First-principles data

Calculations on monoclinic ordered Al₀.₂₅Ga₀.₇₅Se [No. 5] with DFT (LDA) yield a calculated band gap of 0.88 eV.

With DFT-HSE06, we obtain for monoclinic Zr₂HgI₂Br₂ [No. 12] (remark: doubtful: it relaxed to a cell whose proportions differ from the given one's by over 8%) a calculated band gap of 1.05 eV.

Calculations on tetragonal ZrCuGeSi [No. 129] with MS-B86bl yield a calculated band gap of 0.00 eV.

Calculations on cubic LiScAuIn [No. 216] with GW (G0W0@r2SCAN) yield a calculated band gap of 0.37 eV.